DFT results

formula  space group  system  theory  computed smallest direct gap [eV]  lab value
3C-silicon carbide  No. 216  at 5 GPa  GW (G0W0@PBE)  5.657  SiC (cubic, F-43m) at ambient pressure: smallest direct gap 6.0 eV (300 K)
rocksalt barium selenide  -  -  PW91  2.230  smallest direct gap 3.66 eV (NaCl structure, 2 K, at X)